First-principles data

niobium iron boride (Nb3Fe20B6) (space group Fm-3m, No. 225) was studied in GGA-PBE, where its ΔH_f equals -0.26 eV/atom.
Within TPSS, Pb6S5Se (space group C2/m, No. 12) (at 2 GPa) is found to have a calculated lowest direct bandgap of 0.306 eV.